Formula  Symmetry  Functional  V/N [Å³ per atom]
orthorhombic Ag$_{13}$Cu$_{4}$Te$_{3}$I$_{15}$  Pmm2  r2SCAN+rVV10  32